DFT results

Calculations on the W_{Hf}-V_{Hf} associate in ordered Hf0.5Zr0.5O2 [Pc] (polar o-phase, (001) planes stacked Hf/Zr/Hf/Zr, q = -1, spin state S = 1/2, local symmetry ~C1) with r2SCAN on HSE06 geometries (remark: this charge is never the stable one) yield a summed spin population Σρ(Hf) of -0.01 electrons, a summed spin population Σρ(O) of 1.02 electrons, a summed spin population Σρ(W) of 0.00 electrons and a summed spin population Σρ(Zr) of -0.01 electrons.
With PBEsol on HSE06 geometries, we obtain for vanadium (V, which isn't a vacancy) on Hf's site in monoclinic HfO2 [P21/c] (charge -1, spin 1, about C1 symmetry) a summed spin population Σρ(Hf) of 0.04 electrons, a summed spin population Σρ(O) of 0.12 electrons and a summed spin population Σρ(V) of 1.83 electrons.
Calculations on the Hf_{La}-V_{La} associate in hexagonal La2O3 [P-3m1] (q = -1, S = 1/2, approximately C1 symmetry) with hybrid DFT (HSE06) (remark: this charge is never the stable one; not fully relaxed) yield a summed spin population Σρ(Hf) of -0.01 electrons, a summed spin population Σρ(La) of -0.01 electrons and a summed spin population Σρ(O) of 1.02 electrons.
Calculations on N on O's site next to Si on Hf's site in HfSiO4 [I41/amd] (charge 0, spin 1/2, about Cs symmetry) with hybrid DFT (HSE06) yield a summed spin population Σρ(Hf) of -0.01 electrons, a summed spin population Σρ(N) of 0.90 electrons, a summed spin population Σρ(O) of 0.11 electrons and a summed spin population Σρ(Si) of 0.00 electrons.
With PBEsol on HSE06 geometries, we obtain for the Hf_{Si}-S_{O} associate in alpha-quartz SiO2 [P3221] (q = +1, S = 1/2, approximately C1 symmetry) a summed spin population Σρ(Hf) of -0.01 electrons, a summed spin population Σρ(O) of 0.19 electrons, a summed spin population Σρ(S) of 0.81 electrons and a summed spin population Σρ(Si) of 0.01 electrons.